Simulation summary

crystal & symmetry & case & method & result \\
\hline
monoclinic CdZnSiO$_{4}$ & Cm & v$_\text{Cd}$ (q = 0) defect (6-fold site), 28-atom supercell & DFT-r2SCAN & maximum spin magnetic moment on a single atom 0.294 μ_B \\
tetragonal Ti$_{2}$Ag & I4/mmm & Cd$_\text{Ti}$ defect, 5.56% Cd doping & DFT-r2SCAN & lattice constant a 2.932 Å; c-axis lattice parameter 12.00 Å; mean distance between the dopant and its 12 nearest neighbours 2.906 Å; relative change in volume per atom 0.601 % \\